HSE06 ΔSCF on r2SCAN geometries run on reduced-density amorphous InGaZnO4 (ρ = 5.53 g cm⁻³), Ga atom (neighbours O at 1.84, 1.88 and 1.88 Å; H at 1.58 Å; nearest metal Zn at 2.91 Å; 1.58 Å from the defect) at an O vacancy holding two H (charge 0; as two H on metals; the missing O was bonded to 1 In and 2 Ga; nearest metals Ga at 1.6 Å, In at 2.2 Å, Ga at 2.5 Å, Zn at 2.9 Å and Ga at 3.6 Å) (remark: not checked against measurements; a learned potential made the glass) finished: Ga 2p chemical shift in binding energy, referenced to the average of all Ga sites in the defect-free film = -0.04 eV